DFT results

crystal  space group  theory  remark  result
rhombohedral CdInPSe  R3m, #160  r2SCAN  signs depend on the cell's orientation  NLO coefficient d33 72.1 pm/V; NLO coefficient d22 -48.0 pm/V; NLO coefficient d31 -31.6 pm/V
BaCaAlF7  P2/c  r2SCAN  -  dNN(Al–F) 1.76 Å; dNN(Ca–F) 2.22 Å; dNN(Ba–F) 2.56 Å